With r2SCAN+rVV10, we obtain for the reaction [C4H7O2]* + HfCp(NMe2)3 → NMe2* + [C4H7O2]Hf(C5H5)(NMe2)2 (HfCp(NMe2)3 = (cyclopentadienyl)tris(dimethylamido)hafnium) at a full inhibitor layer of butanoic acid (bound by nPrCOOH + OH* → C4H7O2* + H2O; 3.4 per nm²), less one molecule per cell, on non-crystalline SiO$_{2}$ with 4.1 surface OH groups per square nanometer (simulation cell cross-section 1.45 nm²) (remark: an unconfirmed saddle; one patch of a glass that a learned potential made; the slab has a lower form) a Bader charge of the reacting Si atom at the transition state of 3.31 e, a Bader charge of the reacting O atom at the transition state of -1.42 e, a Bader charge of the reacting Hf atom at the transition state of 2.36 e and a Bader charge of the reacting N atom at the transition state of -1.24 e.